Simulation summary

* In vacancy near the pseudomorphic In0.5Ga0.5As/InP(001) interface, 6.7 Å into the InP from interface 1, at a site bonded to 4 P: hybrid DFT (HSE06) (remark: one site in one model; a metastable level; the defect moves or rebonds away from this site; this method missed its lab check) transition level above valence band of In0.5Ga0.5As (+3/+2) 0.22 eV, transition level below conduction band of In0.5Ga0.5As (+3/+2) 0.30 eV, transition level above valence band of InP (+3/+2) 0.68 eV, transition level below conduction band of InP (+3/+2) 0.64 eV
* vacant As site near the boundary between Al2O3 and In0.5Ga0.5As(110), 7.1 Å into the In0.5Ga0.5As from interface 1, the upper (110) face of In0.5Ga0.5As against Al2O3, at a site bonded to 2 Ga + 2 In: DFT (r2SCAN) (remark: one site in one model; one charge is only metastable; the same calculation in HSE06 missed its lab check) transition level above valence band of In0.5Ga0.5As (+1/0) 0.46 eV, transition level above valence band of In0.5Ga0.5As (+1/-1) 0.35 eV, transition level above valence band of In0.5Ga0.5As (0/-1) 0.25 eV